Simulation summary

1. Pr2USe5 (Pnma): r2SCAN+rVV10 separation of the two highest valence bands in the VBM spin channel 0.21 eV
2. trigonal Co2Ac3LiO9 (P-3m1): r2SCAN+U separation of the two highest valence bands in the VBM spin channel 0.00 eV